First-principles data

When an In atom (neighbours O at 2.08, 2.15, 2.18, 2.27 and 2.34 Å; H at 1.88 Å; nearest metal Ga at 2.97 Å; 1.88 Å from the defect) at interstitial H (charge -1; as H on metal; nearest metals In at 1.9 Å, In at 2.1 Å, In at 2.8 Å, In at 2.8 Å and Zn at 2.9 Å) in InGaZnO₄ in a low-density amorphous state at 4.75 g/cm³ is calculated with r2SCAN (remark: such values missed their lab check, which had only other elements; a learned potential made the glass; the structure isn't a minimum in HSE06; usually not the lowest form at this charge), the ¹¹⁵In quadrupolar coupling constant C_Q is -113 MHz and the EFG tensor asymmetry is 0.68.

We ran LAK on r²SCAN geometries on an In atom (with a share of the trapped electrons; neighbours O at 2.17, 2.19, 2.20 and 2.39 Å; nearest metal In at 2.97 Å; 1.95 Å from the defect) at an O vacancy holding one H (charge -1; as H on metal; the missing O was bonded to 3 In and 1 Zn; nearest metals In at 1.7 Å, In at 2.0 Å, In at 2.3 Å, In at 3.5 Å and In at 3.9 Å) in In-Ga-Zn oxide (amorphous, 10:1:1 metal atomic ratio) (remark: such values missed their lab check, which had only other elements; a learned potential made the glass; it may ionize in a larger cell; metals trap two of the electrons, and in HSE06 such forms are almost never as stable as charge +1) and found that its ¹¹⁵In quadrupolar coupling constant C_Q is -245 MHz and its EFG tensor asymmetry is 0.69.